At the PBEsol, quasi-harmonic to first order level, LaPdGe [Pnma] shows a PBEsol coefficient of linear thermal expansion (CLTE) at 300 K, averaged over the three axes of 15.3 ×10⁻⁶ K⁻¹, a linear thermal expansivity α averaged from 300 K to 1000 K using the PBEsol functional of 15.6 ×10⁻⁶ K⁻¹, a GGA-PBEsol mean Grüneisen coefficient at 300 K of 2.06 and a (∂P/∂T)_V at 300 K from PBEsol of 4.01 MPa/K.
At the PBEsol, quasi-harmonic to first order level, Ni2Ga3 [P-3m1] shows a PBEsol coefficient of linear thermal expansion (CLTE) at 300 K, averaged over the three axes of 13.0 ×10⁻⁶ K⁻¹, a linear thermal expansivity α averaged from 300 K to 1000 K using the PBEsol functional of 13.6 ×10⁻⁶ K⁻¹, a GGA-PBEsol mean Grüneisen coefficient at 300 K of 1.87 and a (∂P/∂T)_V at 300 K from PBEsol of 5.41 MPa/K.
According to PBEsol, quasi-harmonic to first order, Au6Ca3Ga5 [No. 71] has a PBEsol coefficient of linear thermal expansion (CLTE) at 300 K, averaged over the three axes of 18.7 ×10⁻⁶ K⁻¹, a GGA-PBEsol mean Grüneisen coefficient at 300 K of 2.24 and a (∂P/∂T)_V at 300 K from PBEsol of 4.72 MPa/K.
According to PBEsol, quasi-harmonic to first order, CInSm3 [No. 221] has a PBEsol coefficient of linear thermal expansion (CLTE) at 300 K, averaged over the three axes of 8.4 ×10⁻⁶ K⁻¹, a linear thermal expansivity α averaged from 300 K to 1000 K using the PBEsol functional of 8.9 ×10⁻⁶ K⁻¹ and a GGA-PBEsol mean Grüneisen coefficient at 300 K of 1.16.
At the PBEsol, quasi-harmonic to first order level, C4PrW4 [No. 87] shows a PBEsol coefficient of linear thermal expansion (CLTE) at 300 K, averaged over the three axes of 4.2 ×10⁻⁶ K⁻¹, a linear thermal expansivity α averaged from 300 K to 1000 K using the PBEsol functional of 5.1 ×10⁻⁶ K⁻¹, a GGA-PBEsol mean Grüneisen coefficient at 300 K of 1.17 and a (∂P/∂T)_V at 300 K from PBEsol of 2.93 MPa/K.
At the PBEsol, quasi-harmonic to first order level, B3C3Sr clathrate shows a PBEsol coefficient of linear thermal expansion (CLTE) at 300 K, averaged over the three axes of 6.2 ×10⁻⁶ K⁻¹, a linear thermal expansivity α averaged from 300 K to 1000 K using the PBEsol functional of 8.9 ×10⁻⁶ K⁻¹, a GGA-PBEsol mean Grüneisen coefficient at 300 K of 1.46 and a (∂P/∂T)_V at 300 K from PBEsol of 4.22 MPa/K.
At the PBEsol, quasi-harmonic to first order level, TmTl3 [Pm-3m] shows a PBEsol coefficient of linear thermal expansion (CLTE) at 300 K, averaged over the three axes of 21.6 ×10⁻⁶ K⁻¹ and a GGA-PBEsol mean Grüneisen coefficient at 300 K of 2.22.
At the PBEsol, quasi-harmonic to first order level, BaOs4Sb12 [No. 204] shows a PBEsol coefficient of linear thermal expansion (CLTE) at 300 K, averaged over the three axes of 8.0 ×10⁻⁶ K⁻¹, a linear thermal expansivity α averaged from 300 K to 1000 K using the PBEsol functional of 8.3 ×10⁻⁶ K⁻¹, a GGA-PBEsol mean Grüneisen coefficient at 300 K of 1.51 and a (∂P/∂T)_V at 300 K from PBEsol of 2.55 MPa/K.
According to PBEsol, quasi-harmonic to first order, YPdP [P63/mmc] has a PBEsol coefficient of linear thermal expansion (CLTE) at 300 K, averaged over the three axes of 9.5 ×10⁻⁶ K⁻¹, a linear thermal expansivity α averaged from 300 K to 1000 K using the PBEsol functional of 10.1 ×10⁻⁶ K⁻¹, a GGA-PBEsol mean Grüneisen coefficient at 300 K of 1.58 and a (∂P/∂T)_V at 300 K from PBEsol of 3.35 MPa/K.
In experiments on O4PY (I41/amd), the linear thermal expansion coefficient is 5.4 10⁻⁶/K (xenotime, high-temperature XRD). According to PBEsol, quasi-harmonic to first order, xenotime O4PY has a PBEsol coefficient of linear thermal expansion (CLTE) at 300 K, averaged over the three axes of 4.4 ×10⁻⁶ K⁻¹, a linear thermal expansivity α averaged from 300 K to 1000 K using the PBEsol functional of 5.5 ×10⁻⁶ K⁻¹, a GGA-PBEsol mean Grüneisen coefficient at 300 K of 0.77 and a (∂P/∂T)_V at 300 K from PBEsol of 1.79 MPa/K.
At the PBEsol, quasi-harmonic to first order level, B1 LaP shows a PBEsol coefficient of linear thermal expansion (CLTE) at 300 K, averaged over the three axes of 8.8 ×10⁻⁶ K⁻¹, a linear thermal expansivity α averaged from 300 K to 1000 K using the PBEsol functional of 9.1 ×10⁻⁶ K⁻¹, a GGA-PBEsol mean Grüneisen coefficient at 300 K of 1.38 and a (∂P/∂T)_V at 300 K from PBEsol of 2.03 MPa/K.
According to PBEsol, quasi-harmonic to first order, As3Mo3Rb2 [No. 187] has a PBEsol coefficient of linear thermal expansion (CLTE) at 300 K, averaged over the three axes of 18.6 ×10⁻⁶ K⁻¹, a GGA-PBEsol mean Grüneisen coefficient at 300 K of 1.17 and a (∂P/∂T)_V at 300 K from PBEsol of 1.80 MPa/K.
According to PBEsol, quasi-harmonic to first order, BCTi2 [No. 63] has a PBEsol coefficient of linear thermal expansion (CLTE) at 300 K, averaged over the three axes of 5.7 ×10⁻⁶ K⁻¹, a linear thermal expansivity α averaged from 300 K to 1000 K using the PBEsol functional of 7.3 ×10⁻⁶ K⁻¹ and a GGA-PBEsol mean Grüneisen coefficient at 300 K of 1.34.
At the PBEsol, quasi-harmonic to first order level, Al2BaSi2 [No. 62] shows a PBEsol coefficient of linear thermal expansion (CLTE) at 300 K, averaged over the three axes of 10.6 ×10⁻⁶ K⁻¹, a linear thermal expansivity α averaged from 300 K to 1000 K using the PBEsol functional of 11.4 ×10⁻⁶ K⁻¹, a GGA-PBEsol mean Grüneisen coefficient at 300 K of 1.17 and a (∂P/∂T)_V at 300 K from PBEsol of 1.90 MPa/K.
According to PBEsol, quasi-harmonic to first order, HoHf3TaC5 [R3m] has a PBEsol coefficient of linear thermal expansion (CLTE) at 300 K, averaged over the three axes of 6.2 ×10⁻⁶ K⁻¹, a linear thermal expansivity α averaged from 300 K to 1000 K using the PBEsol functional of 7.2 ×10⁻⁶ K⁻¹ and a GGA-PBEsol mean Grüneisen coefficient at 300 K of 1.71.
According to PBEsol, quasi-harmonic to first order, Ir3Ge7-type Mo3Sb7 has a PBEsol coefficient of linear thermal expansion (CLTE) at 300 K, averaged over the three axes of 8.5 ×10⁻⁶ K⁻¹, a linear thermal expansivity α averaged from 300 K to 1000 K using the PBEsol functional of 8.8 ×10⁻⁶ K⁻¹, a GGA-PBEsol mean Grüneisen coefficient at 300 K of 1.63 and a (∂P/∂T)_V at 300 K from PBEsol of 3.05 MPa/K.